When Si: silicon with 3 As added and 2 Si removed, in charge state +2, structure 0465dd is calculated with PBEsol, the net change in energy since the start is -0.89 eV.

When HfO2: monoclinic HfO2 with 3 O added, in charge state −2, structure 1992ca is calculated with PBEsol, the net change in energy since the start is 0.00 eV.

When SiC: 4H-SiC with 2 Al, 1 C and 1 N added, and 2 Si removed, in charge state −2, structure 214ebe is calculated with DFT (r2SCAN), the net change in energy since the start is -1.26 eV.

When TiN: the TiN(001) surface with 1 Cl and 2 H added, and 1 N removed, structure 0fa30d is calculated with PBEsol, the net change in energy since the start is -0.39 eV.

When Ge: germanium with 2 C and 1 N added, and 4 Ge removed, in charge state −1, structure 1f0c9b is calculated with PBEsol, the net change in energy since the start is 1.05 eV.

When GaN: GaN with 1 C, 1 Ga and 1 O added, and 2 N removed, in charge state +1, structure 695c31 is calculated with DFT (r2SCAN), the net change in energy since the start is -0.52 eV.